DFT results

Calculations on dissolved Co in TaN (space group P-6m2) (rich limits set by the pure elements or spontaneous vacancies, ignoring other compounds) with RPBE on r2SCAN geometries (remark: the same calculation in r2SCAN missed its lab check; this route is in doubt) yield an activation energy for N-vacancy-mediated diffusion at equilibrium under Ta-rich conditions, referenced to the most stable site of 6.37 eV and an activation energy for N-vacancy-mediated diffusion at equilibrium under N-rich conditions, referenced to the most stable site of 12.04 eV.